Computed values

ZrBaO2Se [P4/mmm], at 2.5 GPa; r2SCAN (remark: without LO-TO splitting); highest phonon wavenumber at q = 0 (without LO–TO splitting): 346 cm-1
InGaCdO4 (indium gallium cadmium oxide) [R3m], on the lattice of InGaZnO4; WC; calculated energy band gap: 0.98 eV
TiZrSrBaO6 [F-43m], -2% biaxial strain in the (001) plane; rigid-ion Morse (force field); elastic strain energy: 10.62 meV per atom; mean in-plane stress σ∥ (positive = tensile): -6.602 GPa
galena (PbS); PET-OMat-S (machine-learned potential); bulk modulus K: 49 GPa [observed: bulk modulus 52.9 GPa]
GaAl2As3 [P3m1]; LDA; electron effective mass m*: 0.08 m0
CdS [P63mc]; PBEsol; E_form: -0.63 eV atom⁻¹ [observed: CdS (hexagonal, P63mc): formation enthalpy -161.9 kJ/mol]
BAs [P63/mmc]; revTPSS (remark: doubtful: it includes the strain energy of another functional's geometry); E_form: 0.40 eV atom⁻¹
Zn3SSe2 [Cmc21], -4.5% biaxial strain in the (100) plane; PBE; electron effective mass m*: 0.13 m0